According to r2SCAN on r2SCAN+rVV10 geometries, a surface O atom (bonded to 2 Al, and to Ru of the adsorbate; accepting an H bond from O; 0.1 Å below the adsorbate-free surface's top heavy atom) beside the adsorbed product of the step O-H* + Ru(EtCp)2 → O-Ru(EtCp)* + EtCpH on hydroxylated alpha-phase Al2O3 (0001) with 15.3 × 10¹⁴ bridging OH groups per cm² (coverage 0.73 per nm²) (remark: the product may have lower forms) has a ground-state Bader charge of O of -1.46 e and a Bader charge on core-ionised O, counting the hole's positive charge of -0.87 e.
At the r2SCAN on r2SCAN+rVV10 geometries level, an O atom (in CH3O2S; bonded to S, and to Co of the surface) of reacted MeSO3H (split into CH3O2S (on Co) and OH (on Co)) on clean Co(0001) (coverage 1.19 per nm²) (remark: other products may be lower) shows a ground-state Bader charge of O of -1.28 e, a Bader charge on core-ionised O, counting the hole's positive charge of -0.79 e and a number of electrons gained by the adsorbate on core-hole formation from Bader analysis, which overestimates the charge transfer of 0.61.